{"formula": "monoclinic ZrO2", "case": "Si_Zr-Hf_Zr associate, charge -1, C1 symmetry", "xc": "RPBE at r2SCAN's lattice", "average distance between the defect Si atom and 3 neighboring O atoms [angstrom]": 1.695}